Calculated properties

diamond cubic Si, Se_Si-Te_Si complex, charge +2, atom: Se with 3 Si at 2.40 Å, part of the defect by r2SCAN ΔSCF (remark: such values missed their lab check, which had only other elements; one k-point can split like atoms by about 0.3 eV; less sure, as charge may have moved towards the hole) → core-level Se 3d binding-energy shift (relative to Se on Si's site at charge 0) 0.33 eV, final-state (screening) part of the Se 3d shift (relative to Se on Si's site at charge 0) 0.22 eV